* In dangling-bond defect (two In–As back bonds, one In–O) in the interfacial region of HfO₂ on In-terminated InAs(001), 0.3 Å into the InAs from interface 1, the upper cation-terminated (001) face of InAs against HfO2, total charge +1, reaction: In-H + H on an anion → bare In + H2: HISS (remark: one path at one site in one model; an end point may not be fully relaxed; not checked against measurements) EIS relative to isolated DB⁰ + H₂(g) + h⁺ at the InAs VBM -1.84 eV, transition state energy (ETS) with respect to the isolated neutral DB, gaseous H₂ and a hole at the InAs valence band edge -0.89 eV